DFT results

Compound & Symmetry & Method & Remark & Result \\
\hline
Cd$_3$HgS$_2$Se$_2$ & Pmm2 & hybrid DFT (HSE06) & - & volume 27.3 Å³/atom \\
Fe$_3$PdN & Pm-3m & DFT (r2SCAN) & without LO-TO splitting & highest Γ-point phonon frequency 681 cm^-1 \\